Computed values

| Crystal | Space group | Case | Theory | Result |
|---|---|---|---|---|
| m-hafnia | - | substitutional lead impurity at the hafnium site | DD-RSH-CAM | nearest-neighbor Pb-O distance (charge state 0) 2.08 Å; Pb displacement from the ideal lattice site, charge state 0 0.04 Å; nearest-neighbor Pb-O distance (charge state -2) 2.22 Å; Pb displacement from the ideal lattice site, charge state -2 0.12 Å |
| ceria (CeO2) | Fm-3m | Pb on Ce's site | hybrid DFT (HSE06) | nearest-neighbor Pb-O distance (charge state +4) 2.13 Å; Pb displacement from the ideal lattice site, charge state +4 0.50 Å; nearest-neighbor Pb-O distance (charge state +3) 2.13 Å; Pb displacement from the ideal lattice site, charge state +3 0.45 Å; nearest-neighbor Pb-O distance (charge state +2) 2.14 Å; Pb displacement from the ideal lattice site, charge state +2 0.36 Å |